Computed values

Sc$_{6}$In$_{2}$CN (Fm$\bar{3}$m)
functional: GGA-PBEsol
density of states within about 0.4 eV of the Fermi level: 0.333 states/eV per atom
energy of mixing from Sc3InN and Sc3InC in the Pm-3m structure: -10.09 meV/atom

NbW2MoS8 (P3m1)
functional: GFN1-xTB (tight binding)
density of states within about 0.4 eV of the Fermi level: 0.255 states/eV per atom

LaPd2Pt3 (Cmmm)
functional: GGA-PBE
density of states within about 0.4 eV of the Fermi level: 0.702 states/eV per atom

CoNiB (Ima2), point defect Mn$_{Co}$, 25% Mn
functional: r2SCAN meta-GGA
density of states within about 0.4 eV of the Fermi level: 0.656 states/eV per atom
spin polarisation near the Fermi level: -47.17 %
net spin moment of the cell: 8.167 μB
largest spin moment on one atom: 3.125 μB